Simulation summary

Compound	Case	Method	Remark	Initial-state Bader charge of W (no core hole) [e]	Bader charge on core-ionised W, counting the hole's positive charge [e]
bare W(110)	surface W atom (bonded to 10 W, and to S of the adsorbate; level with the adsorbate-free surface's top heavy atom; one of 2 alike) beside reacted MeSH (split into CH3S (on W) and H (on W)), coverage 0.88 per nm²	r2SCAN on r2SCAN+rVV10 geometries	other products may be lower	0.14	-0.43